Simulation summary

| formula | space group | case | method | result |
|---|---|---|---|---|
| TiBi2O5 | Cmc21, No. 36 | - | HSE06 | computed least direct gap 3.88 eV |
| Cu2OsHf3 | P-3m1, No. 164 | - | r2SCAN | density 13.98 g/cm³; energy above competing phases 15 meV/atom; cohesive energy 6.19 eV/atom; states at Fermi level 0.65 per eV per atom |
| Mg3ZnS4 | Pmn21 | temperature: 300, mass of: Zn, mass: 24.3 | Boltzmann equation in the hybrid HSE06, with Zn's mass set to 24.3 | share of the lattice thermal conductivity that is tunnelling between modes at 300 K by the Boltzmann equation in HSE06, with one element's mass changed 1.44 %; share of the heat-carrying phonons' scattering that is by four-phonon collisions at 300 K by the Boltzmann equation in HSE06, with one element's mass changed 13.1 %; free path beyond which half of the heat is carried at 300 K by the Boltzmann equation in HSE06, with one element's mass changed 79.2 nm; lattice thermal conductivity along a at 300 K by the Boltzmann equation in HSE06, with one element's mass changed 26.84 W/(m K); lattice thermal conductivity along b at 300 K by the Boltzmann equation in HSE06, with one element's mass changed 27.94 W/(m K); lattice thermal conductivity along c at 300 K by the Boltzmann equation in HSE06, with one element's mass changed 26.99 W/(m K) |
| calcite-type ScBO3 | - | - | r2SCAN0 | computed band gap 7.52 eV |
| La2GeSi2 | Cmcm, No. 63 | - | r2SCAN | energy of formation -0.80 eV per atom |
| Hg5Pb | Pmmn | (110) surface | r2SCAN+rVV10 | surface energy 0.51 J/m² |
| KZnP | P63/mmc | - | evGW0 | computed band gap 2.02 eV |
| Y3Te2 | Pnma | (013) surface | r2SCAN | surface energy 0.76 J/m² |